crystal & theory & minimum adsorbate–surface C–Ir distance [Å] & minimum adsorbate–surface H–Ir distance [Å] & minimum adsorbate–surface O–Ir distance [Å] & largest C-H bond length inside the adsorbate [Å] & d(C–O) in the adsorbate [Å] \\
\hline
HCHO adsorbed on the Ir(100) surface & rev-vdW-DF2 & 2.09 & 1.77 & 2.14 & 1.27 & 1.41 \\